Calculated properties

compound & system & theory & result \\
\hline
gaseous GeCl2Br⁺ & singlet, cation of: bromodichlorogermyl radical & ωB97X-D3(BJ) & zero-point energy 0.113 eV \\
gaseous RuO2H2⁻ & doublet, anion of: dihydridodioxoruthenium & ωB97X-D3(BJ) & zero-point energy 0.536 eV; lowest harmonic wavenumber ν̃_min 264 cm⁻¹; highest harmonic vibrational frequency 2130 cm⁻¹ \\
gaseous Ru(acac)(CO)⁺ & singlet, cation of: (acetylacetonato)(carbonyl)ruthenium & ωB97X-D3(BJ) & zero-point energy 3.350 eV \\
gaseous SnCl3(NEtMe) & name: trichloro(ethylmethylamido)tin & ωB97X-D3(BJ) & zero-point energy 3.135 eV \\